Calculated properties

We ran LAK on r²SCAN geometries on an O atom (bonded to 1 In, 2 Ga and 1 Zn at 1.90 to 2.36 Å) in amorphous InGaZnO4 (cooled at 3 K/ps) (defect-free, quenched sample 5) (remark: such values missed their lab check; a learned potential made the glass) and found that its ¹⁷O quadrupolar coupling constant C_Q is 4.57 MHz.